Pt1 Rh1 in R$\bar{3}$m, rhombohedral
functional: GGA-PBEsol
remark: without LO-TO splitting
top zone-centre optical mode: 233 cm⁻¹

Pb6 S5 Te1 in C2/m, monoclinic
functional: HSE
remark: without LO-TO splitting
top zone-centre optical mode: 214 cm⁻¹